Computed values

Q: What does HSE06-D3(BJ)//r²SCAN+rVV10 give for the reaction Hf* + 4 F* + 3 Sn(acac)2(g) → Hf vacancy + HfF(acac)3(g) + 3 SnF(acac)(g) at a top Hf atom (originally bonded to 5 F and 1 O) on a-HfO2 surface, F surface density 6.7 nm⁻² (periodic surface cell, 1.19 nm² in area) (remark: r2SCAN+rVV10 missed its lab check on which materials etch; one patch of a glass that a learned potential made; the surface is metastable, as it has a lower form)?
A: The total reaction energy per atom removed is 3.05 eV.

Task: estimate the optB88-vdW//rev-vdW-DF2 result for the reaction CH3CNHCH3* → CH3CNHCH2* + H* on Ru(10-15) (remark: not checked against measurements).
Answer: ΔE_rxn (species adsorbed separately) -0.23 eV

Q: What does scalar-relativistic r²SCAN give for the Zn + Bi system (two neutral atoms in free space) (lowest-lying state found, unrestricted orbitals)?
A: The spin-squared expectation value ⟨S²⟩ at 0.8 Å is 0.75, the spin-squared expectation value ⟨S²⟩ at 0.9 Å is 0.75, the spin-squared expectation value ⟨S²⟩ at 1 Å is 0.76, the spin-squared expectation value ⟨S²⟩ at 1.1 Å is 0.76, the spin-squared expectation value ⟨S²⟩ at 1.2 Å is 0.76 and the spin-squared expectation value ⟨S²⟩ at 1.3 Å is 0.76.

Q: What does LAK on r²SCAN geometries give for a Ga atom (bonded to 4 O; 2.96 Å from the defect) at an O vacancy holding one H (charge +1; as H on metal; the missing O was bonded to 2 Ga and 1 Zn; nearest metals Ga at 1.7 Å, Zn at 2.9 Å, Ga at 3.0 Å, Zn at 3.4 Å and Zn at 3.4 Å) in Ga-Zn-O in the amorphous phase (Ga:Zn at. ratio 1:2) (remark: such values missed their lab check; a learned potential made the glass)?
A: The ⁷¹Ga QCC (C_Q) is 18.9 MHz.

Task: estimate the a mean-field microkinetic model on rev-vdW-DF2 (worse than guessing on published processes) result for thermal ALD of Ni2Si on Ni-terminated δ-Ni2Si(100) (axes b < a < c) from Ni(EtCp)2, then SiH3N(CH3)2 (doses: 10 Pa for 2 s then 100 Pa for 10 s, with 5 s purges) (remark: this model missed its lab check; growth from the precursor alone may be false; the model has no sink for the precursor's carbon, so any that stays limits growth; saturation is unsure, as dense layers rebuild the surface; self-limited growth, off the film's composition, with solid C favoured; may be a numerical spike; growth that counts as self-limited may still rise with the dose).
Answer: net Ni GPC at 300 °C 3.2 atoms/nm² and net Si GPC at 300 °C 6.3 atoms/nm²

Q: What does a mean-field microkinetic model on RPBE//rev-vdW-DF2 (worse than guessing on published processes) give for thermal ALD of TaSi2 on Si-terminated TaSi2(10-12) from Ta(CH3O)5, then SiCl4, then H2 (doses: 10 Pa for 2 s then 100 Pa for 10 s then 100 Pa for 10 s, with 5 s purges) (remark: this model missed its lab check; growth from the precursor alone may be false; the model has no sink for the precursor's carbon, so any that stays limits growth; saturation is unsure, as dense layers rebuild the surface; no growth of TaSi2; that may be false, as this functional puts deposition too far uphill)?
A: The net Si GPC at 100 °C is 0.00 atoms/nm², the net Ta GPC at 100 °C is 0.00 atoms/nm², the net Si GPC at 200 °C is 0.00 atoms/nm², the net Ta GPC at 200 °C is 0.00 atoms/nm², the net Si GPC at 300 °C is 0.00 atoms/nm² and the net Ta GPC at 300 °C is 0.00 atoms/nm².

Task: estimate the r²SCAN+rVV10 result for Mg-doped layered hexagonal ZnO (8.33% of cation sites, layers held flat) (cell and ions relaxed to zero stress, single Zn44Mg4O48 SQS cell).
Answer: effective coordination number of Zn 4.5, mean bond length of zinc atoms 2.026 angstrom, effective coordination number of Mg 4.8, mean bond length of magnesium atoms 2.027 angstrom, effective coordination number of O 4.5 and mean bond length of oxygen atoms 2.026 angstrom

Task: estimate the HSE06-D3(BJ)//r²SCAN+rVV10 with a CCSD(T) cluster correction result for the reaction CH3* + H* → CH4(g) (recombinative desorption) at two neighbouring atoms of a step's edge (Si-CH3 and Ge-H) on otherwise H-passivated Si(001)-2×1 surface with non-rebonded SB steps (slab model with a 4.73 nm² lateral cell) (remark: r2SCAN+rVV10 missed its lab check on barriers; a spin crossing wasn't calculated; a state with two lone dangling bonds may have a lower, spin-polarized form).
Answer: activation barrier 3.00 eV

Q: What does GGA-PBEsol give for O atoms randomly occupying interstitial sites in Mo3Al (Pm-3n) (6.2 defects per 100 lattice sites)?
A: The shortest O–O distance is 2.34 angstrom, the minimum O–Al nearest-neighbor distance is 1.73 angstrom, the minimum O–Mo nearest-neighbor distance is 1.96 angstrom, the shortest Al–Al distance is 3.81 angstrom, the minimum Al–Mo nearest-neighbor distance is 2.51 angstrom and the shortest Mo–Mo distance is 2.34 angstrom.

Task: estimate the HSE06 (relaxed in HSE06) result for F on O's site in amorphous Ga-Zn oxide (Ga:Zn = 1:1) (at an O site originally bonded to Ga at 1.80 Å, Ga at 1.83 Å, Zn at 1.95 Å) (remark: a learned potential made the glass; not checked against measurements; one site in one model).
Answer: E_CBM - E(-/+) -0.41 eV

Task: estimate the PBEsol ΔSCF on r²SCAN+rVV10 geometries result for an F atom (in F5Mo; bonded to Mo; F-Mo 1.91 Å) of the adsorbed product of the step N-H* + MoF6 → N-MoF5* + HF on Si3N4(0001) (β phase, NH2: 6.0 nm⁻², NH: 6.0 nm⁻²) (surface coverage 0.67 nm⁻²) (remark: not checked against measurements; the product may have lower forms; less sure, as electrons probably drifted into a level that the hole pulls down).
Answer: ΔBE(F 1s) vs. F bonded to Mo in MoF6(g) -6.27 eV

Task: estimate the r²SCAN result for an O atom (bonded to 3 In; 3.14 Å from the defect) at an O vacancy (charge 0; the missing O was bonded to 2 In and 1 Ga; nearest metals In at 1.7 Å, In at 1.8 Å, Ga at 2.4 Å, In at 3.0 Å and Ga at 3.4 Å) in amorphous In-Ga-Zn-O (In:Ga:Zn = 3:2:1) (remark: such values missed their lab check; a learned potential made the glass; the sign means little, as η is near 1).
Answer: oxygen-17 quadrupolar coupling C_Q 4.69 MHz and electric field gradient asymmetry parameter 0.95

Task: estimate the ωB97M-V//ωB97X-D3(BJ) result for the gas-phase ion-pair formation e⁻ + CaS → Ca⁺ + S⁻ + e⁻ (remark: not checked against measurements).
Answer: thermodynamic energy threshold E_thr at 0 K 7.30 eV

Q: What does r²SCAN+rVV10 give for wurtzite AlN alloyed with In at 8.33% of the cation sites ((0001)-oriented film at -3% epitaxial strain, biaxial, one Al44In4N48 special quasirandom structure, uniform switching through the hexagonal layered (h-BN-type) phase) (remark: this method missed its lab check; real films switch at far lower fields)?
A: The ideal coercive field from the steepest point of the switching energy profile, forward is 57.2 MV/cm and the ideal coercive field from the steepest point of the switching energy profile, backward is 57.1 MV/cm.

Q: What does LAK give for CaSn (Cmcm) (relaxed using the r2SCAN functional, c the shortest axis and b the longest)?
A: The resistivity–mean free path product for transport along a, constant-λ approximation is 30.5 ×10⁻¹⁶ Ω m², the (ρ₀λ)_b, constant mean free path is 46.8 ×10⁻¹⁶ Ω m², the ρ₀λ product along c (constant mean free path approximation) is 24.7 ×10⁻¹⁶ Ω m² and the resistivity-mean free path product ρλ in the constant-λ approximation (from the orientationally averaged conductivity) is 31.7 ×10⁻¹⁶ Ω m².

Q: What does r²SCAN give for C on Si's site next to interstitial Cl in diamond cubic Si (Fd-3m) (charge +1) (remark: such values missed their lab check; one k-point can split like atoms by about 0.3 eV; the frozen core may make Si's shifts 10 to 20% too large)?
A: The initial-state shift in Si 2p core-electron binding energy (ΔCEBE) from its perfect-crystal value, for a single atom 1.2 Å from the defect center is 1.63 eV, the initial-state shift in Si 2p core-electron binding energy (ΔCEBE) from its perfect-crystal value, for a single atom 2.4 Å from the defect center is 1.02 eV, the initial-state shift in Si 2p core-electron binding energy (ΔCEBE) from its perfect-crystal value, for a single atom 2.9 Å from the defect center is 0.98 eV, the initial-state shift in Si 2p core-electron binding energy (ΔCEBE) from its perfect-crystal value, for a single atom 3.0 Å from the defect center is 0.45 eV, the initial-state Si 2p core-level binding energy shift relative to pristine bulk for an atom 3.3 Å from the defect center (3rd highest value among 3 inequivalent site types at that distance) is 0.43 eV and the initial-state ΔEB(Si 2p) w.r.t. perfect crystal (one atom at r = 3.3 Å from defect center, 2nd highest value of 3 site types at this r) is 0.88 eV.